Formula	Case	Theory	Remark	Core-level Ru 3d5/2 binding energy (from the Fermi level, calibrated to one measured line) [eV]	Core-level Ru 3d5/2 binding-energy shift (relative to the substrate's own line) [eV]
bare Ru(0001) surface	surface Ru atom (bonded to 9 Ru, and to N of the adsorbate; level with the adsorbate-free surface's top heavy atom) beside intact adsorbed 1,2,4-triazole, coverage 0.99 per nm²	RPBE ΔSCF on r2SCAN+rVV10 geometries	its lab check passed, but had no case like this	279.83	-0.17